Y₂Sc₄Al₃InN₁₀ (C2/m) was studied in LDA (remark: doubtful: it includes the strain energy of another functional's geometry), where its formation energy equals -1.92 eV/atom.
In₂Ag₂Au₂BiSb (Amm2) was studied in HSE06 (remark: doubtful: it includes the strain energy of another functional's geometry), where its formation energy equals -0.03 eV/atom.
Sr₄Ni₄Sn₂Si₅Ge (Cm) was studied in HSE06 (remark: doubtful: it includes the strain energy of another functional's geometry), where its formation energy equals -0.47 eV/atom.
Within r2SCAN+SOC, Zr3Ir2PdAl3 (P-62m) (remark: doubtful: it includes the strain energy of another functional's geometry) is found to have a formation energy of -0.96 eV/atom.
Y₄InSeS₂ (I4̄m2) was studied in HSE06, where its formation energy equals -1.72 eV/atom.
Within rMS-RPBEl, Mg₈ScPt₆ (R3̄) (remark: doubtful: it includes the strain energy of another functional's geometry) is found to have a formation energy of -0.72 eV/atom.
Within LDA, K2Sr2STe2 (Immm) (remark: doubtful: it includes the strain energy of another functional's geometry) is found to have a formation energy of -1.44 eV/atom.
ordered Ba₀.₁₂₅Ca₀.₈₇₅Pb₂ (Pm) was studied in PBEsol, where its formation energy equals -0.38 eV/atom.
LaPd₄Sn₂ (P4₂/mnm) was studied in r2SCAN+SOC (remark: doubtful: it includes the strain energy of another functional's geometry), where its formation energy equals -0.68 eV/atom.
BaSrRu2Ir2O12 (C2) was studied in PBEsol, where its formation energy equals -1.45 eV/atom.
Within PBEsol, Ba₂SrTi₂O₇ (Cmmm) is found to have a formation energy of -3.13 eV/atom.
Within LDA, InGaS₃ (Cmc2₁) is found to have a formation energy of -0.73 eV/atom.
Ti₃Ge₂ (P4/mbm) was studied in WC (remark: doubtful: it includes the strain energy of another functional's geometry), where its formation energy equals -0.71 eV/atom.
Pb₄CdSTe₄ (R3̄m) was studied in PBEsol, where its formation energy equals -0.38 eV/atom.
Hf2Zn3 (Cmcm) was studied in r2SCAN+SOC (remark: doubtful: it includes the strain energy of another functional's geometry), where its formation energy equals -0.24 eV/atom.
Ti₂PdGe₂ (P4/mbm) was studied in HSE06, where its formation energy equals -0.69 eV/atom.
Within HSE06, Sn₂Zr₃Se₈ (C2/m) is found to have a formation energy of -1.14 eV/atom.
ordered Ga₀.₂Al₀.₈Sb (I4̄m2) was studied in r²SCAN, where its formation energy equals -0.25 eV/atom.
CdZn₄Se₄Te (I4̄m2) was studied in PET-OMAD-S (machine-learned potential), where its formation energy equals -0.58 eV/atom.
Within PBEsol, TaPtSi (Pnma) is found to have a formation energy of -0.77 eV/atom.
Cs₂RbTaS₂Se₂ (Fmm2) was studied in MACE-MPA-0 (machine-learned potential), where its formation energy equals -1.22 eV/atom.
Within BEEF-vdW, IrRhAl₂ (Fm3̄m) (remark: doubtful: it includes the strain energy of another functional's geometry) is found to have a formation energy of -1.02 eV/atom.
Ag₂Te₂Se (C2/m) was studied in PET-OMat-S (machine-learned potential), where its formation energy equals 0.01 eV/atom.
YZn4Ga2 (Cmmm) was studied in PET-MAD-S 1.6 (machine-learned potential), where its formation energy equals -0.35 eV/atom.